With a search for surface states (r²SCAN+rVV10), we obtain for HgZn4S5 [R3m] a computed in-gap extent of unoccupied surface states below the bulk CBM of 0.00 eV, a computed band gap narrowing due to occupied surface states of 0.00 eV and a computed energy range of the band gap covered by surface states of 0.00 eV. Calculations on stibioclaudetite (SbAsO3) [P2_1/c] with r²SCAN+rVV10 yield an exfoliation energy per unit area of 23.7 meV/Å². Calculations on Mn16O31N [Fmm2] with r²SCAN+U yield a bulk modulus K of 246 GPa. With the study of a defect in DD-RSH-CAM (with r²SCAN's lattice and size correction), we obtain for a Li-on-C antisite defect (Li_C) in Li4C3 [C2/m] a deepest defect level from the nearest band edge (DD-RSH-CAM) of 0.93 eV.